Calculated properties

Task: estimate the r²SCAN on HSE06 geometries result for the complex formed by a Si-site vacancy and a F interstitial defect in 4H-SiC (4H polytype, charge 0, spin 3/2, on the hexagonal site of Si, about Cs symmetry, nucleus: C with 4 Si at 1.87 to 1.89 Å, 2.87 Å from the atom with the most spin, mean of 3 alike) (remark: a state with opposed spins is lower; not HSE06's ground state).
Answer: Voronoi spin population of the atom 0.037 electrons